DFT results

We ran PBEsol+DMFT on Cr3Si-type Nb₃Pt and found that its highest long-lived on-site d-electron moment in the paramagnetic (PM) phase is 0.164 Bohr magnetons, its maximum equal-time d-shell moment is 1.738 Bohr magnetons and its mass enhancement m*/m is 1.129.